DFT results

| Formula | Space group | Case | Functional | Remark | Result |
|---|---|---|---|---|---|
| BaSrAl2Ga2O8 | P-3 | +1% biaxial strain in the (0001) plane | DD-RSH-CAM | - | calculated electronic band gap 7.40 eV |
| Ca4Sn2SeS7 | Pm | - | PBEsol | - | cell volume per atom 22.6 A^3/atom |
| ordered PbGe0.5Si3.5 | Imm2 | - | PBEsol | - | lowest zone-centre optic mode frequency (negative when imaginary) 32.85 cm⁻¹; lattice thermal conductivity at 300 K, averaged over x, y and z 15.61 W/(m K); average κ_L at 300 K (isotopically pure) 16.06 W/(m K) |
| Y2Si2Se7 | C2/m | - | r2SCAN | - | orientationally averaged effective hole mass (harmonic average) 0.589 m_0 |
| IrAl3 | Cmcm | - | LDA | - | density of states N(E) averaged over approximately E_F ± 0.2 eV 0.220 states/eV per atom |
| AgYTe2 | R3m | - | r2SCAN+D3(BJ) | - | cell volume per atom 35.4 A^3/atom |
| KBr2 | C2/m | +1.5% biaxial strain in the (100) plane | HSE06 | - | cell volume per atom 43.2 A^3/atom |
| NbSi4C5 | I-4 | - | HSE06 | without LO-TO splitting | ω_max(Γ) 804 cm⁻¹ |
| beta-TaNO | - | -2% biaxial strain in the (001) plane | PBEsol | - | lowest zone-centre optic mode frequency (negative when imaginary) 135.4 cm⁻¹; ⟨ε_∞⟩ 8.964; directionally averaged long-wavelength refractive index 2.994 |
| Sc2Ru3Ga | Cmmm | - | HSE06 | - | heat of formation -0.65 eV per atom |
| BaZn3Al4 | P4/mmm | - | r2SCAN | - | heat of formation -0.18 eV per atom |
| MgRuSi2O6 | C2/m | - | PBEsol | - | orientationally averaged effective hole mass (harmonic average) 2.212 m_0; VRH shear modulus G 54.69 GPa; Young's modulus (Voigt–Reuss–Hill average) 142.8 GPa; isotropic Poisson ratio (VRH) 0.305; longitudinal sound speed in the polycrystalline material 6.657 km/s |
| FeCoB2 | Imm2 | - | LDA | - | heat of formation -0.32 eV per atom |
| Rb2NaAgTiSe4 | C222 | - | PBEsol | - | cell volume per atom 30.4 A^3/atom |
| RbAgPbF6 | P312 | - | r2SCAN | - | heat of formation -2.16 eV per atom |
| Ba2In2O5 | P4/mmm | - | MACE-MPA-0 (machine-learned potential) | without LO-TO splitting | ω_max(Γ) 650 cm⁻¹ |